Simulation summary

crystal & symmetry & case & theory & average outward movement of the atoms coordinating the defect site [angstrom] & maximum change in position of a host atom [angstrom] \\
\hline
Ca-Zn-Ga-Al compound Ca$_{2}$ZnGa$_{4}$Al$_{3}$ & #115 & neutral Ca vacancy defect, 30-atom cell & r²SCAN & -0.021 & 0.115 \\